DFT results

Formula  System  Theory  Remark  Atomic volume of the N solute (Voronoi) [Å^3]
interstitial N at the metastable form of the coincidence interface of NiAl(110) with N-terminated wurtzite AlN(000-1)  most stable site, one solute atom per 0.93 nm², matched at 8:11 surface cells, rotated by 12.4°, AlN strained by 3.7% and -2.7%  DFT-r2SCAN  an idealized interface, with no sites tried inside the AlN; the clean interface may be only metastable  9.9